Simulation summary

When the band of the O-C stretch of C bonded to Mo and O (the lower in wavenumber of 2 such; one mode per cell) at the reacting site after the step Mo(CO)6 → Mo(CO)5* + CO on hydroxylated (-111) surface of monoclinic HfO2 with 2.3 terminal OH/nm² and 2.3 bridging OH/nm² (1.3 nm² supercell) is calculated with PBEsol (remark: not checked against measurements; the product may have lower forms), the infrared intensity (per cell, field normal to the surface) is 7.9 km/mol.
We ran PBEsol on the band of the bend of CH bonded to two C and Hf (the 6th highest in wavenumber of 6 such; 3 modes per cell) at the reacting site after the step O-H* + HfCp(NMe2)3 → O-Hf(C5H5)(NMe2)2* + HNMe2 on α-cristobalite SiO2(101) with 4.9 single silanols per nm² (1.6 nm² cell) (remark: not checked against measurements; the product may have lower forms; rough, from few k-points) and found that its infrared intensity (per cell, summed over both in-plane directions) is 170 km/mol.
When the band of the antisymmetric N-H stretch of NH2 bonded to Hf and Si (mixed with the N-H stretch of weakly hydrogen-bonded NH bonded to two Si; one mode per cell) at the reacting site after the step N-H* + Hf(NEtMe)4 → N-Hf(NEtMe)3* + HNEtMe on β-Si3N4(0001) (NH2: 6.0 nm⁻², NH: 6.0 nm⁻²) (1.5 nm² supercell) is calculated with r²SCAN+rVV10 (remark: not checked against measurements; the product may have lower forms), the infrared intensity (per cell, field normal to the surface) is 5.4 km/mol.
We ran PBEsol on the band of the Si-H stretch of SiH bonded to three Si (one mode per cell) at the reacting site after the step GeH4(g) → GeH3* + H* (at two bonded surface atoms (bare Si and bare Si)) on otherwise H-covered Si(110) (1.3 nm² cell) (remark: not checked against measurements; the product may have lower forms; rough, from few k-points) and found that its infrared intensity (per cell, summed over both in-plane directions) is 47 km/mol.
When the band of the O-H stretch of OH bonded to two Al (the highest in wavenumber of 3 such; one mode per cell) on amorphous Al2O3 with 7.2 OH per nm² (1.1 nm² cell) is calculated with rev-vdW-DF2 (remark: not checked against measurements; one small patch, and a learned potential made the glass), the infrared intensity (per cell, field normal to the surface) is 27 km/mol.
When the band of the rock of CH3 bonded to C (the 2nd highest in wavenumber of 3 such; 2 modes per cell) at the reacting site after the step AsH2C(CH3)3(g) → AsHC(CH3)3* + H* (at two bonded surface atoms (bare Al and bare As)) on clean AlAs(110) (1.4 nm² cell) is calculated with PBEsol (remark: not checked against measurements; the product may have lower forms), the infrared intensity (per cell, field normal to the surface) is 1.2 km/mol.